CoCrS2I2, two-dimensional (2D) nanosheet, in the unit cell of CoCrS2Br2 by PBEsol+U (remark: doubtful) => vacuum work function 5.2 eV
ZrSnSe4, two-dimensional (2D) nanosheet by DFT (PBE) => vacuum work function 5.9 eV
VFeI6, two-dimensional (2D) nanosheet by RPBE => vacuum work function 5.6 eV
MoVS4, two-dimensional (2D) nanosheet, ΔL/L_0 = +1.6% along the in-plane direction orthogonal to a shortest lattice vector, other dimensions clamped by DFT (PBEsol) => vacuum work function 6.0 eV
GeGa2Te4, sheet by DFT (PBEsol) (remark: doubtful) => vacuum work function 5.1 eV
GeGaSbTe4, two-dimensional (2D) nanosheet by DFT (PBEsol) (remark: doubtful) => vacuum work function 5.0 eV
Ta4MoS10, two-dimensional (2D) nanosheet, ε_biax = +3.2% in plane by DFT (PBE) => vacuum work function 6.0 eV
MoReS4, two-dimensional (2D) nanosheet, ε_biax = +0.8% in plane by optB88-vdW => vacuum work function 4.7 eV
CuO, two-dimensional (2D) nanosheet, uniaxial strain of +2.4% in the sheet plane, transverse to the shortest primitive vector by DFT (PBEsol) => vacuum work function 5.1 eV
Hf3SnSe2S6, sheet, +0.75% biaxial strain in its plane by DFT (PBEsol) => vacuum work function 6.2 eV
VSe2, two-dimensional (2D) nanosheet by DFT (PBEsol) => vacuum work function 5.0 eV
CrTe2, two-dimensional (2D) nanosheet, uniaxially strained by -0.8% along a shortest lattice vector by DFT (PBE) => vacuum work function 5.0 eV